DFT results

When MoAsP (space group Cmc21) is calculated with DFT (r2SCAN), the density ρ is 7.05 g/cm³, the decomposition energy (negative if stable) is 41 meV atom⁻¹, the E_coh per atom is 4.39 eV per atom and the density of states at the Fermi level is 0.17 per eV per atom.

We ran DFT (r2SCAN) on cubic lutetium dihydride and found that its net spin moment is 0.00 Bohr magnetons per atom.

When orthorhombic NaZr2N3 (space group Immm) is calculated with DFT (r2SCAN), the density ρ is 5.57 g/cm³, the decomposition energy (negative if stable) is 34 meV atom⁻¹ and the E_coh per atom is 6.04 eV per atom.

When monoclinic In2(CN2)3 (space group C2/m) is calculated with DFT (r2SCAN), the density ρ is 3.76 g/cm³, the decomposition energy (negative if stable) is 20 meV atom⁻¹ and the E_coh per atom is 5.15 eV per atom.

We ran HSE06+D3 on HgGa2Se4 (space group C2/m) and found that its formation energy is -0.52 eV per atom.

In the lab, SnS (Pnma) shows a formation enthalpy of -0.5182 eV/atom (298 K). When zinc-blende tin monosulfide is calculated with r2SCAN+rVV10, the formation energy is -0.08 eV per atom.

We ran r2SCAN+rVV10 on triclinic SbAsI4Br2 (space group P1) and found that its density ρ is 4.72 g/cm³ and its E_coh per atom is 2.19 eV per atom.

When monoclinic Zr3F11 (space group C2) is calculated with DFT (r2SCAN), the maximum local magnetic moment is 0.14 Bohr magnetons, the Js is 0.00 T and the energy of the lowest non-ferromagnetic order relative to the ferromagnetic state is -3.2 meV per magnetic atom.

We ran DFT (r2SCAN) on cubic MgZrPt2 (space group Fm-3m) and found that its net spin moment is 0.00 Bohr magnetons per atom.

When orthorhombic Cu2SiS3 (space group Imm2) (temperature: 600, doping: 20) is calculated with DFT (r2SCAN), the theoretical CBM − VBM energy difference with spin-orbit interaction (negative for overlap) is 0.41 eV.

When monoclinic RbBiO2 (space group C2/c) is calculated with DFT (r2SCAN), the formation energy is -1.45 eV per atom.

When monoclinic LuWSe2Br3 (space group C2) is calculated with r2SCAN+rVV10, the theoretical Kane energy EP of the lowest direct interband transition is 3.01 eV.